crystal, space group, system, method, computed direct band gap [eV], expt.
rock-salt zinc oxide, #225, -1.6% biaxial strain in the (001) plane, PBE+D3(BJ), 2.116, "unstrained ZnO (wurtzite, P63mc): band gap 3.37 eV"
GeSi2N4, P21/m, "+1% uniaxial strain along [001], other dimensions held", HSE06@PBE, 4.993, -
H-lanthanum borate, #11, "+2% uniaxial strain along [001], other dimensions held", PBE, 4.175, -
tellurium trioxide (TeO3), #167, -, PBE0@PBE, 3.116, -